Simulation summary

Q: What does harmonic transition-state theory on r²SCAN+rVV10//rev-vdW-DF2 give for CH3O* dissociation to HCHO* + H* at the (10-15) surface of ruthenium (remark: the same calculation in rev-vdW-DF2 missed its lab check on barriers)?
A: The log10(k_1/s⁻¹), forward step, T = 200 °C is 8.6, the log10(k_1/s⁻¹), forward step, T = 300 °C is 9.2, the log10(k_1/s⁻¹), forward step, T = 400 °C is 9.7 and the common logarithm of the rate constant of the back reaction in s⁻¹ per site, at 300 °C and unit coverages is 6.8.

Task: estimate the harmonic transition-state theory on rev-vdW-DF2 result for the reaction MoH(EtCp)2* → MoH(EtCp)* + (EtCp)* on Mo(110) (remark: this method missed its lab check on barriers).
Answer: log10(k_1/s⁻¹), forward step, T = 200 °C 9.6, log10(k_1/s⁻¹), forward step, T = 300 °C 10.2, log10(k_1/s⁻¹), forward step, T = 400 °C 10.7 and common logarithm of the rate constant of the back reaction in s⁻¹ per site, at 300 °C and unit coverages 7.3